DFT results

RPBE ΔSCF on r²SCAN+rVV10 geometries gives a C atom (in C3H9Si; bonded to 3 H and Si; one of 3 alike) of reacted SiHMe3 (split into C3H9Si (on Co) and H (on Co and Si)) on bare CoSi2(111), ending in a Si-Co-Si trilayer (coverage 0.91 per nm²) (remark: its lab check passed, but had no case like this; other products may be lower) a BE(C 1s) relative to the Fermi edge with single-line experimental calibration of 283.13 eV.